[DFT-PBEsol] Be1 Cd2 Se4 Zn1 (space group No. 160): electron effective mass m* = 0.10 m_0
[SCAN] Ba2 O1 P2 Sr2 (space group No. 139): electron effective mass m* = 0.27 m_0